formula; space group; theory; zz component of the H electric-field-gradient tensor in its principal axis system [×10²¹ V/m²]; quadrupole asymmetry parameter for hydrogen; absolute value of eQV_zz/h at the hydrogen nucleus [MHz]; highest-frequency H NQR line [MHz]
Cs2NaCoH6; P-3m1; DFT (r2SCAN); 0.94; 0.16; 0.065; 0.051